Computed values

Within HSE06, AuPd2CuSn2 in P3m1 (-0.5% uniaxial strain along [1-100]) is found to have a theoretical E_gap of 0.00 eV.
NbRu5Ge4 in P4/mmm (on the lattice of NbRu5Si4) was studied in r²SCAN, where its theoretical E_gap equals 0.00 eV.
CuPtNi2Al2 in Amm2 (+1.6% uniaxial strain along [001]) was studied in r²SCAN, where its length of lattice vector a equals 3.580 Å, its length of lattice vector b equals 3.720 Å, its cell length c equals 11.28 Å, its density equals 9.507 g/cm3, its average nearest-neighbour interatomic distance equals 2.538 Å and its shortest bond length from Cu to its first coordination sphere equals 2.557 Å.
Within SG4, W5Ta in P4/mmm is found to have a DOS within ~0.2 eV of EF of 0.396 states/eV per atom.